Calculated properties

Formula & Space group & Method & Result \\
\hline
InCr$_2$Se$_4$ & Fd$\bar{3}$m & DFT-r2SCAN & J$_s$ 0.49 T; spin polarization of the density of states at the Fermi level 78 % \\
K$_3$CeNp$_2$S$_6$ & C2/m & r²SCAN+rVV10 & J$_s$ 0.32 T \\
CoPd$_2$Pt & P4mm & DFT-r2SCAN & J$_s$ 0.63 T; spin polarization of the density of states at the Fermi level -60 % \\
CsCuInP$_6$O$_{18}$ & P$\bar{1}$ & DFT-r2SCAN & J$_s$ 0.029 T \\
Y$_3$Ga$_3$Al & C2/m & DFT-r2SCAN & J$_s$ 0.094 T; spin polarization of the density of states at the Fermi level 24 % \\
Ba2GdPaO6 & Fm-3m & DFT-r2SCAN & J$_s$ 0.47 T \\
Ti$_4$Mn$_3$Ir & Pmmm & DFT-r2SCAN & J$_s$ 0.16 T; spin polarization of the density of states at the Fermi level -75 % \\
Ba$_{12}$SrCa$_6$ & R$\bar{3}$ & DFT-r2SCAN & J$_s$ 0.009 T; spin polarization of the density of states at the Fermi level -13 % \\
C$_6$H$_4$Cl$_2$CoN$_2$ & Pnma & r²SCAN+rVV10 & J$_s$ 0.17 T \\
MnNpO$_4$ & Cmmm & r²SCAN+U & J$_s$ 0.91 T; spin polarization of the density of states at the Fermi level 100 % \\
Ni$_9$PdAl$_2$ & P4/mmm & DFT-r2SCAN & J$_s$ 0.37 T; spin polarization of the density of states at the Fermi level -50 % \\
TiCrC & P$\bar{6}$2m & DFT-r2SCAN & J$_s$ 0.49 T; spin polarization of the density of states at the Fermi level -40 % \\